DFT results

SevenNet-0 (machine-learned potential) predicts that SrRhCl6 (R-3m) has an elastic constant C44 of 9.41 GPa, a Poisson's ratio (Hill average) of 0.323, a longitudinal speed of sound in a polycrystal of 2.717 km/s, a transverse speed of sound in a polycrystal of 1.388 km/s and an elastic Debye temperature of 150.1 K.